Calculated properties

TaLi₂AsO₆ [R3]; CHGNet 0.3.0+D3(BJ) (machine-learned potential); lowest optical phonon at the zone centre (negative if imaginary): 91.45 cm⁻¹
AlGaInN₃ [P3m1], (112̄0) plane strained biaxially by +1.5%, remaining dimensions unchanged; PBE; lowest optical phonon at the zone centre (negative if imaginary): 84.83 cm⁻¹; mean electronic relative permittivity: 8.393; long-wavelength refractive index (mean over directions): 2.897
MoTaC₂ [P4/mmm]; PBE; lowest optical phonon at the zone centre (negative if imaginary): 139.3 cm⁻¹
Al2PSb [P3m1], -1.5% uniaxial strain along [11-20]; PBEsol+D3; lowest optical phonon at the zone centre (negative if imaginary): 58.82 cm⁻¹